Computed values

Within PBEsol, AgOSeY (No. 166) is found to have a cell volume per atom of 18.1 Å³ per atom.
Ga2SiS (I-42d) was studied in HSE06, where its cell volume per atom equals 21.7 Å³ per atom.